First-principles data

chalcopyrite CdGeP₂, indium replacing cadmium (In_{Cd}), 12.5% In doping by DFT (r2SCAN) → computed largest Eg near the Fermi energy 1.044 eV, computed occupied-unoccupied gap 0.000 eV; vs measured: undoped CdGeP2 (I-42d): band gap 1.8 eV (0 K)